Computed values

BaSrSnO4 in Cmc21; DFT-LDA (remark: doubtful: it includes the strain energy of another functional's geometry); mixing enthalpy with respect to Cmce Sr2SnO4 and Cmce Ba2SnO4: 17.90 meV per atom